Compound, Space group, System, Functional, Result, experiment
rock-salt GaP, Fm-3m, -, TM, formation enthalpy -0.05 eV atom⁻¹, "GaP (sphalerite, F-43m): formation enthalpy -24.4 kcal/mol (298 K, dissociation pressure)"
Ruddlesden-Popper barium orthostannate, -, uniaxial [100] strain of +4.5%, GW (G₀W₀@HSE06), calculated smallest valence-to-conduction band gap at the same k-point 5.184 eV, -